Simulation summary

rhombohedral cadmium chloride (0001)/orthorhombic germanium selenide (100) heterojunction by r2SCAN+rVV10 with HSE06 band edges -> E_v(CdCl2) - E_v(GeSe) -3.89 eV, E_c(CdCl2) - E_c(GeSe) -0.357 eV
trigonal lanthanum oxyselenide (01-11)/rock-salt lithium fluoride (100) heterojunction by r2SCAN+rVV10 with HSE06 band edges -> E_v(La2O2Se) - E_v(LiF) 4.58 eV, E_c(La2O2Se) - E_c(LiF) -4.01 eV